First-principles data

| formula | case | method | remark | result |
|---|---|---|---|---|
| RP-phase Sr2TiO4 co-doped with 1 La and 1 Na at the Sr site per 4 f.u. | lowest arrangement found, stress-free, space group Cm, the ideal Ruddlesden-Popper cell's axes a ≤ b | DFT-LDA | the same calculation in PBEsol on the r2SCAN+rVV10 structure missed its lab check | ε∞ along a 5.15; high-frequency dielectric constant along b 5.15; high-frequency dielectric constant along c 4.78 |
| gas-phase oxidative addition Rh(acac)(cod) + NH3 → RhH(acac)(NH2)(cod) | acac: acetylacetonate, cod: 1,5-cyclooctadiene | transition-state theory with Eckart tunneling on ωB97M-V//ωB97X-D3(BJ) | this method missed its lab check on rates; may be far slower at low pressure | log10 of the fraction of collisions leading to reaction at 100 °C (high-pressure limit) -27.6; log10 of the fraction of collisions leading to reaction at 200 °C (high-pressure limit) -22.7; log10 of the fraction of collisions leading to reaction at 300 °C (high-pressure limit) -19.5; log10 of the fraction of collisions leading to reaction at 400 °C (high-pressure limit) -17.1 |
| Σ3 [1-10] (77-8)_1/(-1-14)_2 asymmetric tilt boundary in a bcc W bicrystal | - | GGA-PBEsol | the same calculation in r2SCAN missed its lab check | grain boundary energy 1.199 J/m^2 |
| O interstitial within a freestanding 2H-MoSe2 monolayer | - | rev-vdW-DF2 | not checked against measurements | neutral defect formation energy referenced to O2 gas -0.07 eV |
| hydroxylated α-Al2O3(0001) termination with 15.3 μ-OH/nm² | Al atom (bonded to F and 2 C, and to O of the surface) of intact adsorbed AlMe2F, θ = 0.73 nm⁻² | PBEsol ΔSCF on r2SCAN+rVV10 geometries | not checked against measurements | core-level Al 2p3/2 binding-energy shift (relative to Al bonded to F and 2 C in gaseous AlMe2F) -2.81 eV |
| a-Ga2O3 | O atom (bonded to 3 Ga; 2.70 Å from the defect) at an O vacancy (charge 0; the missing O was bonded to 3 Ga; nearest metals Ga at 1.3 Å, Ga at 1.8 Å, Ga at 1.9 Å, Ga at 3.2 Å and Ga at 3.4 Å) | r²SCAN | such values missed their lab check; a learned potential made the glass; includes a lasting rearrangement of the glass | nuclear quadrupole coupling constant C_Q of ¹⁷O 5.11 MHz; asymmetry parameter η of the electric field gradient tensor 0.69 |
| In-Ga-Zn oxide (amorphous, 3:2:1 metal atomic ratio) | O atom (bonded to 3 In and 1 Zn at 1.94 to 2.23 Å), no defects, quench #1 | r2SCAN with semicore states | such values missed their lab check; a learned potential made the glass | nuclear quadrupole coupling constant C_Q of ¹⁷O 3.16 MHz |
| bare Si(100), with buckled dimers (p(2×2)) versus dried amorphous SiO2, with strained, exposed Si and 1.4 free OH per nm² | initial uptake of SnCl4 with no inhibitor, precursor supplied at 10 Pa | transition-state theory on r2SCAN+rVV10 (no better than guessing on published processes) | this method missed its lab check on sticking probabilities; first steps on ideal surfaces, not a film's selectivity; one patch of a glass that a learned potential made; the slab has a lower form; this approach missed its lab check on selectivity; uptake on bare Si may be too high | log10 of the uptake rate on bare Si over that on dried SiO2 (250 °C) 2.6; log10 of the uptake rate on bare Si over that on dried SiO2 (400 °C) 2.8; log10 of the uptake rate on bare Si over that on dried SiO2 (550 °C) 3.0 |
| Si(100)-(2×1), with one H on each dimer atom, after adsorbing 5.1 HCl per nm² | removal of one surface atom as SiCl4(g), 1.18 nm² cell | rev-vdW-DF2//r2SCAN+rVV10 | not checked against measurements; a rebuilt layer, which a real surface needn't reach; an upper bound | ΔE_removal at the most favorable site found, with any ligands drawn from the surface 2.34 eV |
| elementary step *Al(N(CH3)3) → *Al + *N(CH3)3 over Ir(111) | - | r2SCAN+rVV10//rev-vdW-DF2 | this method puts whole depositions too far uphill | reaction energy E_rxn, non-interacting separate adsorbates 0.46 eV |
| cubic ZrN | vacancy-mediated S diffusion on the N sublattice, path: the lowest for long-range travel | r²SCAN | not checked against measurements | diffusion energy barrier 3.94 eV |
| amorphous HfO2 with 6.7 OH per nm² | reaction O-H* + Hf(NMe2)4 → O-Hf(NMe2)3* + HNMe2 (Hf(NMe2)4 = tetrakis(dimethylamido)hafnium) at a full inhibitor layer of butylamine (bound by BuNH2 + OH* → C4H10N* + H2O; 4.2 per nm²), less one molecule per cell,, 1.19 nm² cell | HSE06-D3(BJ)//r2SCAN+rVV10 | not checked against measurements; from a constrained structure, not a true saddle; one patch of a glass that a learned potential made; the top may be a constrained point on the way into the layer | ETS relative to the separated reactants -0.38 eV; TS energy on the inhibited surface relative to that on the uninhibited surface, each at its best site 1.68 eV |
| ion-pair dissociation of gaseous Rh(N2) into Rh⁻ and N2⁺ by electron impact | - | B2GP-PLYP-D3(BJ)//ωB97X-D3(BJ) | not checked against measurements; an atom's spin-orbit lowering may be too small | 0 K thermochemical limit for the reaction 15.58 eV |
| B out-diffusion at Al-terminated RuAl(100) | 1.4 B/nm², most stable site at 2.15–4.3 Å depth → most stable site at depth ≤ 2.15 Å | r2SCAN+rVV10 on rescaled rev-vdW-DF2 geometries | not checked against measurements | overall barrier height excluding zero-point energy 1.20 eV |
| a-SiO2 with OH coverage of 4.1 nm⁻² | C atom (in C12H33HfN4; bonded to 3 H and C; C-C 1.52 Å) of reacted Hf(NEtMe)4 (turned into C12H33HfN4 (with H from the slab, on O)), θ = 0.69 nm⁻² | HSE06 ΔSCF on r2SCAN+rVV10 geometries | not checked against measurements; one small patch, and a learned potential made the glass; the surface is metastable, as it has a lower form; other products may be lower | C 1s CLS (ref.: C bonded to 3 H and 1 C in gaseous Hf(NMeEt)4) 0.07 eV |
| aqueous-phase ligand exchange between [CrO2(O2)(H2O)] and H2O2 yielding [CrO(O2)2(H2O)] + H2O | ligand, in any protonation state: peroxide | DLPNO-CCSD(T)/CBS//B3LYP-D4 plus ωB97M-V/SMD solvation with no outer waters | not checked against measurements, and ωB97M-V/SMD's mean absolute error on binding constants is 8.1 log units; a large T1 diagnostic | log Keq at 25 °C 4.9 |
| atomic Cl adsorbed on Si-terminated tetragonal MoSi2(112) precovered with 8.1 Cl per nm² | supercell area of 1.24 nm² | rev-vdW-DF2 | the surface itself rearranges; the layer has a lower arrangement that the search missed; may include a further rebuilding of the surface | Bader net charge Q_ads -0.69 e; ΔWF on adsorption -0.08 eV; highest harmonic wavenumber of the adsorbate 308 cm^-1 |
| clean ruthenium (0001) surface | tetrakis(ethylmethylamido)hafnium adsorbed on a full inhibitor layer of bis(dimethylamino)dimethylsilane (bound by SiMe2(NMe2)2 → SiC6H17N2* + ½ H2; 1.9 per nm²), less one molecule per cell,, surface cell area 1.57 nm² | rev-vdW-DF2//r2SCAN+rVV10 | not checked against measurements | E_ads of the molecule (negative = bound) -1.18 eV |
| wurtzite AlN (11-20) slab model (space group P63mc, 3 cation layers, no substrate) | clean surface | r2SCAN+rVV10 | this method missed its lab check | Δd_1,2/d_bulk (cation layers counted from the surface, average of both surfaces) -9.8 % |
| gas-phase dissociation BH2(SiMe3) → BH2 + SiMe3 | - | B2GP-PLYP-D3(BJ)//ωB97X-D3(BJ) | not checked against measurements | bond dissociation energy D_0 3.62 eV |
| dissociation of adsorbed RhCl2 into adsorbed RhCl and Cl on Si-precovered Rh(111) (15.9 Si atoms per nm²) | supercell area of 1.01 nm² | RPBE//rev-vdW-DF2 | - | Ea of the reverse step, with the products adsorbed apart as the reference 0.36 eV; transition-state energy relative to that on the clean surface, both referenced to the gas phase -1.02 eV |
| adsorbate-free Cu(111) | surface Cu atom (bonded to 9 Cu, and to Cl of the adsorbate; level with the adsorbate-free surface's top heavy atom; one of 6 alike) beside intact adsorbed MoOCl4, θ = 1.14 nm⁻² | RPBE ΔSCF on r2SCAN+rVV10 geometries | its lab check passed, but had no case like this; at best metastable, as a reacted form is lower | binding energy Eb of the copper 2p3/2 level with respect to the Fermi energy after calibration to one experimental line 932.64 eV; Cu 2p3/2 binding energy shift relative to the substrate peak -0.17 eV |
| bare TiN(100) surface | tricarbonyl(2,3-dimethylbutadiene)ruthenium adsorbed on a full inhibitor layer of pyridine (bound by pyridine → C5H4N* + ½ H2; 4.5 per nm²), surface cell area 1.78 nm², p = 10 Pa | transition-state theory on r2SCAN+rVV10 | not checked against measurements; its electronic state is in doubt; with estimated vibrations | log10 θeq of the intact molecule at 250 °C, neglecting reactions -10.3 |
| the aqueous conversion of [In(C3H7NO2)(OH)(H2O)4]²⁺ (octahedral, singlet, ligand bound by 1 carboxyl O, protonated at amine N) to [In(C3H7NO2)(OH)(H2O)3]²⁺ (octahedral, singlet, ligand bound by 2 carboxyl O, protonated at amine N) | balanced by liquid water; ligand, in any protonation state: β-alaninate | r2SCAN-D4/SMD//B3LYP-D4 with no outer waters | not checked against measurements | ΔG° at 25 °C 5.9 kJ mol⁻¹ |
| GaN | Si dopant on a N site (SiN), charge 0, spin 1/2, about C1 symmetry, nucleus: Ga with 3 N at 1.95 Å and 1 Si at 2.22 Å, 2.22 Å from the atom with the most spin | HSE | - | CQ(⁶⁹Ga) -17.0 MHz; ηQ 0.02; Voronoi spin population of the atom 0.000 electrons; spin-up minus spin-down s occupation in the atom's PAW sphere -0.003 electrons; local p-channel spin population (PAW-sphere projection) -0.006 electrons; d-orbital spin population in the atom's PAW sphere 0.004 electrons |
| clean molybdenum (110) surface | benzotriazole adsorbed, surface cell area 1.12 nm² | r2SCAN+rVV10 | - | E_ads of the molecule (negative = bound) -4.09 eV |
| InGaZnO4 quenched into the amorphous state at 3 K ps⁻¹ | O atom (bonded to 1 In, 1 Ga and 2 Zn; 2.87 Å from the defect) at an O vacancy holding one H (charge +1; as H on metal; the missing O was bonded to 2 Ga and 2 Zn; nearest metals Zn at 1.6 Å, Zn at 2.2 Å, Ga at 2.3 Å, Ga at 2.6 Å and Ga at 3.5 Å) | r²SCAN | such values missed their lab check; a learned potential made the glass | nuclear quadrupole coupling constant C_Q of ¹⁷O -2.94 MHz; asymmetry parameter η of the electric field gradient tensor 0.22 |
| electron-impact dissociative attachment of OsH4 gas forming OsH3 and H⁻ | - | PBE0-D3(BJ)//ωB97X-D3(BJ) | not checked against measurements | 0 K thermochemical limit for the reaction 2.30 eV |
| substrate-free TiO2 film (tetragonal rutile, P42/mnm) with (001) orientation and 10 layers of cations | (2×2) cell, 4 NH3(ads)/84 Å² on each side | one-shot HSE06 on r2SCAN+rVV10 orbitals and geometries | not checked against measurements; sensitive to the arrangement of H; one-shot gaps come out too wide in this compound; the k-mesh can miss a band edge | bulk-referenced electron affinity (average of the two surfaces) 0.84 eV |
| the reaction CH3NH* → CH3* + NH* on Si-terminated Mo3Si(110) | - | RPBE//rev-vdW-DF2 | - | intrinsic activation energy of the surface step, from the adsorbed reactant 2.12 eV |
| amorphous In-Ga-Zn oxide (In:Ga:Zn = 4:1:1) | O atom (of a hydroxyl; neighbours In at 2.24 Å (which has 6 O), In at 2.25 Å (6 O), In at 2.46 Å (5 O); H at 0.972 Å; 0.97 Å from the defect) at an O vacancy holding two H (charge +2; as one H on metal and a hydroxyl; the missing O was bonded to 4 In; nearest metals In at 2.1 Å, In at 2.2 Å, In at 2.3 Å, In at 2.7 Å and In at 3.6 Å) | LAK on r2SCAN geometries | such values missed their lab check; a learned potential made the glass; includes a lasting rearrangement of the glass | nuclear quadrupole coupling constant C_Q of ¹⁷O -6.43 MHz; asymmetry parameter η of the electric field gradient tensor 0.38 |
| WO2Cl2 + H2O → WO(OH)2Cl2 (addition, gas phase) | - | transition-state theory with Eckart tunneling on CCSD(T)//ωB97X-D3(BJ) | not checked against measurements; may be far slower at low pressure; its basis overbinds saddles with such heavy atoms, so the barrier is probably too low | base-10 logarithm of the limiting high-pressure rate constant k∞ in cm³ molecule⁻¹ s⁻¹ at 100 °C -21.3; base-10 logarithm of the limiting high-pressure rate constant k∞ in cm³ molecule⁻¹ s⁻¹ at 200 °C -19.9; base-10 logarithm of the limiting high-pressure rate constant k∞ in cm³ molecule⁻¹ s⁻¹ at 300 °C -18.8; base-10 logarithm of the limiting high-pressure rate constant k∞ in cm³ molecule⁻¹ s⁻¹ at 400 °C -18.0 |